DFT results

Compound & Space group & Method & Remark & Mean electron mass [m_e] \\
\hline
Ga3Al3P5As & P3m1, trigonal & RPBE & doubtful & 0.17 \\